Calculated properties

H-terminated Si(110) except at the reaction site, reaction Cl* + H* → HCl(g) (recombinative desorption) at two bonded surface atoms (Ge-Cl and Ge-H), 1.25 nm² simulation cell by transition-state theory on RPBE//r²SCAN+rVV10 (remark: r2SCAN+rVV10 missed its lab check on barriers; the products lie above the transition state) → log₁₀ of the first-order rate constant for barrier crossing at 400 °C, in s⁻¹ 0.6, log₁₀ of the first-order rate constant for barrier crossing at 600 °C, in s⁻¹ 3.5, log₁₀ of the first-order rate constant for barrier crossing at 800 °C, in s⁻¹ 5.4, log₁₀ of the first-order rate constant for barrier crossing at 1000 °C, in s⁻¹ 6.6
SiO₂(101) surface (α-cristobalite) bearing 4.9 OH/nm² as single silanols, reaction Hf-O-H* + Hf(NMe2)4 → Hf-O-Hf(NMe2)3* + HNMe2 (next cycle's ligand exchange; following O-H* + HfCl4 → O-HfCl3* + HCl and then O-HfCl3* + H2O → O-HfCl2(OH)* + HCl and then O-HfCl2(OH)* + H2O → O-HfCl(OH)2* + HCl and then O-HfCl(OH)2* + H2O → O-Hf(OH)3* + HCl; the grafted Hf is bonded to one O and one OH of the surface), 1.63 nm² simulation cell by transition-state theory on HSE06-D3(BJ)//r²SCAN+rVV10 (remark: r2SCAN+rVV10 missed its lab check on barriers; a lower path may exist; other bonds change too; the products lie above the transition state) → log10 k (s⁻¹) for barrier crossing from the adsorbed state, 100 °C 11.3, log10 k (s⁻¹) for barrier crossing from the adsorbed state, 200 °C 11.8, log10 k (s⁻¹) for barrier crossing from the adsorbed state, 300 °C 12.1
Au(111) with 5.2 Cl per nm² on its terrace, etch step *AuCl2 + *Cl → AuCl3(g) (the Au is an adatom, and takes Cl from the terrace), 1.16 nm² cell by transition-state theory on rev-vdW-DF2//r²SCAN+rVV10 (remark: not checked against measurements; the products lie above the transition state; the saddle may be that of another motion) → log10 of the barrier-crossing rate constant in s⁻¹ at 25 °C -0.7, log10 of the barrier-crossing rate constant in s⁻¹ at 250 °C 4.9, log10 of the barrier-crossing rate constant in s⁻¹ at 600 °C 8.0
TiO₂ (anatase, clean (101) surface), reaction Hf(NMe2)4 → Hf(NMe2)3* + NMe2* (dissociative adsorption), 1.16 nm² simulation cell by transition-state theory on rev-vdW-DF2//r²SCAN+rVV10 (remark: r2SCAN+rVV10 missed its lab check on barriers; a higher saddle may lie on the way; a lower path may exist; crowded by its periodic images) → log10 k (s⁻¹) for barrier crossing from the adsorbed state, 100 °C 4.2, log10 k (s⁻¹) for barrier crossing from the adsorbed state, 200 °C 6.0, log10 k (s⁻¹) for barrier crossing from the adsorbed state, 300 °C 7.2, log10 k (s⁻¹) for barrier crossing from the adsorbed state, 400 °C 8.0
otherwise H-covered Si(001)-2×1, with one Sn atom just under the site, reaction Si2H6(g) → SiH3* + SiH3* (dissociative adsorption) at the two atoms of one dimer (bare Si and bare Si), 2.36 nm² cell by transition-state theory on HSE06-D3(BJ)//r²SCAN+rVV10 (remark: r2SCAN+rVV10 missed its lab check on barriers) → log10 k (s⁻¹) for barrier crossing from the adsorbed state, 800 °C 10.0, log10 k (s⁻¹) for barrier crossing from the adsorbed state, 1000 °C 10.5
Ge(001)-(2×1):Cl surface, apart from the reacting sites, reaction H* + H* → H2(g) (recombinative desorption) at the two atoms of one dimer (Ge-H and Sn-H), 2.56 nm² simulation cell by transition-state theory on HSE06-D3(BJ)//r²SCAN+rVV10 with a ωB97M-V cluster correction (remark: r2SCAN+rVV10 missed its lab check on barriers; the surface rearranged as it relaxed) → log₁₀ of the first-order rate constant for barrier crossing at 300 °C, in s⁻¹ -3.4, log₁₀ of the first-order rate constant for barrier crossing at 400 °C, in s⁻¹ -0.8, log₁₀ of the first-order rate constant for barrier crossing at 500 °C, in s⁻¹ 1.1
otherwise hydrogen-covered silicon (001)-(2×1) surface with SB steps in the rebonded configuration, reaction NH3(g) → NH2* + H* (dissociative adsorption) at two neighbouring rebonded atoms at a step's foot (bare Si and bare Si), 4.73 nm² simulation cell by transition-state theory on RPBE//r²SCAN+rVV10 (remark: r2SCAN+rVV10 missed its lab check on barriers) → log10 k (s⁻¹) for barrier crossing from the adsorbed state, 400 °C 10.8, log10 k (s⁻¹) for barrier crossing from the adsorbed state, 600 °C 11.2, log10 k (s⁻¹) for barrier crossing from the adsorbed state, 800 °C 11.5, log10 k (s⁻¹) for barrier crossing from the adsorbed state, 1000 °C 11.7
clean Ir(111), reaction F* + H* → HF (ligand's removal by adsorbed hydrogen; following HF → F* + H*), 1.02 nm² simulation cell by transition-state theory on r²SCAN+rVV10 (remark: not checked against measurements) → base-10 logarithm of the rate constant (s⁻¹) at 100 °C, with the start of the path as the reference state 5.6, base-10 logarithm of the rate constant (s⁻¹) at 200 °C, with the start of the path as the reference state 7.1, base-10 logarithm of the rate constant (s⁻¹) at 300 °C, with the start of the path as the reference state 8.1, base-10 logarithm of the rate constant (s⁻¹) at 400 °C, with the start of the path as the reference state 8.8
Mo(110) whose terrace holds 5.4 Cl atoms per nm², etch step *MoCl3 + *Cl → MoCl4(g) (the Mo is an adatom, and takes Cl from the terrace), in-plane supercell area: 1.12 nm2 by transition-state theory on rev-vdW-DF2//r²SCAN+rVV10 (remark: not checked against measurements; a structure isn't fully relaxed; its electronic state is in doubt; the products lie above the transition state) → log10 of the barrier-crossing rate constant in s⁻¹ at 25 °C 9.4, log10 of the barrier-crossing rate constant in s⁻¹ at 250 °C 10.6, log10 of the barrier-crossing rate constant in s⁻¹ at 600 °C 11.3
β-Si3N4(0001) with 6.0 NH2 and 6.0 NH per nm², etch step (*N)2SiF2 + HF(g) + iPrOH(g) → (*N)SiF3 + *NH + CH3(CH(CH3)(OH))(g) (HF breaking the Si-N back bond, with iPrOH as the proton's relay; once the site has reacted with 1 HF; the site also has a dative bond to *NH2), 1.50 nm² cell by transition-state theory on HSE06-D3(BJ)//r²SCAN+rVV10 (remark: r2SCAN+rVV10 missed its lab check on barriers; a lower adsorbed state, with the proton already passed, may exist; a lower path may exist) → log₁₀ of the surface reaction rate constant k (s⁻¹) from the adsorbed state at 25 °C -11.9, log₁₀ of the surface reaction rate constant k (s⁻¹) from the adsorbed state at 250 °C -1.4, log₁₀ of the surface reaction rate constant k (s⁻¹) from the adsorbed state at 600 °C 4.2
MgCl2(10-14), ligand transfer Cl* + Sn(acac)2 → acac* + SnCl(acac), which hands acac to a top Mg atom (originally bonded to 5 Cl), 1.56 nm² cell by transition-state theory on ωB97M-V//r²SCAN+rVV10 (remark: r2SCAN+rVV10 missed its lab check on barriers; a lower path may exist; the products lie above the transition state) → log10 k (k in s⁻¹) at 150 °C, starting from the adsorbed state 4.4, log10 k (k in s⁻¹) at 250 °C, starting from the adsorbed state 5.9, log10 k (k in s⁻¹) at 350 °C, starting from the adsorbed state 6.9
bare Ru(0001), reaction F* + SiF3* → SiF4 (ligand's removal by a reducing agent's fragment; following SiF4 → SiF3* + F*; the grafted Si is bonded to three Ru of the surface), 1.01 nm² cell by transition-state theory on r²SCAN+rVV10 (remark: not checked against measurements; the products lie above the transition state) → log₁₀ of the first-order rate constant for barrier crossing at 100 °C, in s⁻¹ 7.6, log₁₀ of the first-order rate constant for barrier crossing at 200 °C, in s⁻¹ 8.5, log₁₀ of the first-order rate constant for barrier crossing at 300 °C, in s⁻¹ 9.1, log₁₀ of the first-order rate constant for barrier crossing at 400 °C, in s⁻¹ 9.5
Ge(100)-(2×1):Cl with one Cl on each dimer atom, etch step (*Ge)GeCl3 → *GeCl + GeCl2(g) (GeCl2 leaving; once the site has reacted with 2 HCl), in-plane supercell area: 1.28 nm2 by transition-state theory on HSE06-D3(BJ)//r²SCAN+rVV10 with a CCSD(T) cluster correction (remark: r2SCAN+rVV10 missed its lab check on barriers; includes the strain of a crowded layer) → log10 of the barrier-crossing rate constant in s⁻¹ at 25 °C -6.2, log10 of the barrier-crossing rate constant in s⁻¹ at 250 °C 2.2, log10 of the barrier-crossing rate constant in s⁻¹ at 600 °C 6.6
amorphous InGaZnO4 with 6.9 OH per nm², reaction O-H* + O-ZnEt* → (O)2Zn* + C2H6 (later ligand exchange; following O-H* + ZnEt2 → O-ZnEt* + C2H6; the grafted Zn is bonded to two O of the surface), 1.16 nm² cell by transition-state theory on ωB97M-V//r²SCAN+rVV10 (remark: r2SCAN+rVV10 missed its lab check on barriers; a higher saddle may lie on the way; may be largely strain; one patch of a glass that a learned potential made) → log₁₀ of the first-order rate constant for barrier crossing at 100 °C, in s⁻¹ -11.7, log₁₀ of the first-order rate constant for barrier crossing at 200 °C, in s⁻¹ -6.6, log₁₀ of the first-order rate constant for barrier crossing at 300 °C, in s⁻¹ -3.2, log₁₀ of the first-order rate constant for barrier crossing at 400 °C, in s⁻¹ -0.9
hydroxylated m-HfO₂(-111) with 2.3 terminal and 2.3 bridging OH groups per nm², reaction O-H* + HfCp2Me2 → O-Hf(C5H5)2Me* + CH4 (first ligand exchange), 1.31 nm² simulation cell by transition-state theory on HSE06-D3(BJ)//r²SCAN+rVV10 (remark: r2SCAN+rVV10 missed its lab check on barriers) → log10 k (s⁻¹) for barrier crossing from the adsorbed state, 100 °C 8.8, log10 k (s⁻¹) for barrier crossing from the adsorbed state, 200 °C 9.6, log10 k (s⁻¹) for barrier crossing from the adsorbed state, 300 °C 10.2, log10 k (s⁻¹) for barrier crossing from the adsorbed state, 400 °C 10.6
hydroxylated α-Al2O3(0001), with 5.1 terminal OH and 5.1 bridging OH per nm², reaction O-H* + HfCl4 → O-HfCl3* + HCl (first ligand exchange), computational cell spanning 1.37 nm^2 by transition-state theory on RPBE//r²SCAN+rVV10 (remark: r2SCAN+rVV10 missed its lab check on barriers; a higher saddle may lie on the way; other bonds change too) → log10 k for the surface reaction of the adsorbed reactant (k in s⁻¹, 100 °C) -17.6, log10 k for the surface reaction of the adsorbed reactant (k in s⁻¹, 200 °C) -11.3, log10 k for the surface reaction of the adsorbed reactant (k in s⁻¹, 300 °C) -7.2, log10 k for the surface reaction of the adsorbed reactant (k in s⁻¹, 400 °C) -4.4
fluorinated bixbyite In₂O₃(111) with 3.4 F/nm², ligand transfer F* + Al(CH3)3 → CH3* + AlF(CH3)2, which hands CH3 to a top In atom (originally bonded to 3 O and 3 F), in-plane supercell area: 1.78 nm2 by transition-state theory on rev-vdW-DF2//r²SCAN+rVV10 (remark: r2SCAN+rVV10 missed its lab check on barriers; a higher saddle may lie on the way; the products lie above the transition state) → log10 k (k in s⁻¹) at 150 °C, starting from the adsorbed state -0.4, log10 k (k in s⁻¹) at 250 °C, starting from the adsorbed state 1.8, log10 k (k in s⁻¹) at 350 °C, starting from the adsorbed state 3.3
Cu(111) whose terrace holds 4.6 Br atoms per nm², etch step *CuBr + *Br → CuBr2(g) (the Cu is an adatom, and takes Br from the terrace), in-plane supercell area: 0.88 nm2 by transition-state theory on rev-vdW-DF2//r²SCAN+rVV10 (remark: not checked against measurements; the products lie above the transition state; the saddle may be that of another motion) → log10 of the barrier-crossing rate constant in s⁻¹ at 25 °C 11.1, log10 of the barrier-crossing rate constant in s⁻¹ at 250 °C 11.7, log10 of the barrier-crossing rate constant in s⁻¹ at 600 °C 12.1
hydrogen-terminated 4H-SiC (000-1) with bilayer-height steps, reaction H* + H* → H2(g) (recombinative desorption) at an atom of a step's edge and a top atom bonded to it (Si-H and C-H), 2.62 nm² simulation cell by transition-state theory on r²SCAN+rVV10 (remark: this method missed its lab check on barriers) → log₁₀ of the first-order rate constant for barrier crossing at 1100 °C, in s⁻¹ 1.5, log₁₀ of the first-order rate constant for barrier crossing at 1350 °C, in s⁻¹ 3.4, log₁₀ of the first-order rate constant for barrier crossing at 1600 °C, in s⁻¹ 4.8
Re(0001) whose terrace holds 1.0 Cl atoms per nm², etch step *ReCl3 + *Cl → ReCl4(g) (the Re is an adatom, and takes Cl from the terrace), in-plane supercell area: 1.05 nm2 by transition-state theory on r²SCAN+rVV10 (remark: not checked against measurements; a higher saddle may lie on the way; the products lie above the transition state) → log10 of the barrier-crossing rate constant in s⁻¹ at 25 °C -0.6, log10 of the barrier-crossing rate constant in s⁻¹ at 250 °C 5.2, log10 of the barrier-crossing rate constant in s⁻¹ at 600 °C 8.4
CuCl(110) facet, ligand transfer Cl* + H(Me2amd) → Me2amd* + HCl (Me2amd = N,N'-dimethylacetamidinate), which hands Me2amd to a top Cu atom (originally bonded to 3 Cl), in-plane supercell area: 1.60 nm2 by transition-state theory on RPBE//r²SCAN+rVV10 (remark: r2SCAN+rVV10 missed its lab check on barriers; a higher saddle may lie on the way; the products lie above the transition state; the whole slab distorted, so it may not be the real surface) → log10 k (k in s⁻¹) at 150 °C, starting from the adsorbed state -5.7, log10 k (k in s⁻¹) at 250 °C, starting from the adsorbed state -2.3, log10 k (k in s⁻¹) at 350 °C, starting from the adsorbed state 0.0
W(110) whose terrace holds 8.0 O atoms per nm², etch step *WO2 + *O → WO3(g) (the W is an adatom, and takes O from the terrace), in-plane supercell area: 1.13 nm2 by transition-state theory on rev-vdW-DF2//r²SCAN+rVV10 (remark: not checked against measurements; a higher saddle may lie on the way; the products lie above the transition state) → log10 of the barrier-crossing rate constant in s⁻¹ at 25 °C 0.4, log10 of the barrier-crossing rate constant in s⁻¹ at 250 °C 5.9, log10 of the barrier-crossing rate constant in s⁻¹ at 600 °C 8.8
Co(0001) whose terrace holds 1.2 Cl atoms per nm², etch step *CoCl2 + *Cl → CoCl3(g) (the Co is an adatom, and takes Cl from the terrace), in-plane supercell area: 0.84 nm2 by transition-state theory on r²SCAN+rVV10 (remark: not checked against measurements; a higher saddle may lie on the way; the products lie above the transition state; the saddle may be that of another motion) → log10 of the barrier-crossing rate constant in s⁻¹ at 25 °C 7.9, log10 of the barrier-crossing rate constant in s⁻¹ at 250 °C 10.1, log10 of the barrier-crossing rate constant in s⁻¹ at 600 °C 11.2